WC gives CuO in Fm-3m (at 16 GPa) a computed band gap of 0.00 eV.

HSE06 predicts that ordered Ta₀.₅Nb₀.₅P in P1 has a computed band gap of 0.00 eV.

In experiments on Ga0.75Al0.25As (alloy, F-43m), the band gap is 1.81 eV (film, 300 K, direct, reflectivity). PBEsol predicts that Ga3AlAs4 in Amm2 has a computed band gap of 0.63 eV.

GW (G₀W₀@LDA) predicts that tetragonal PbTiO₃ in P4mm has a computed band gap of 3.20 eV.